DFT results

Task: estimate the r2SCAN shifted to the HSE06 gap result for Y4CrOS6 [Pmn21].
Answer: static index of refraction (electronic only) 2.48, electronic dielectric constant 6.16, refractive index n (λ = 589 nm) 2.63, long-wavelength birefringence 0.068, birefringence Δn at 589 nm 0.101 and optical absorption edge at 1 μm⁻¹ (direct transitions only) 2.22 eV

Task: estimate the r2SCAN shifted to the HSE06 gap result for BaHfN₂ [I4̄2d].
Answer: static index of refraction (electronic only) 2.41, electronic dielectric constant 5.80, refractive index n (λ = 589 nm) 2.54, long-wavelength birefringence 0.087, birefringence Δn at 589 nm 0.099 and reciprocal dispersive power 14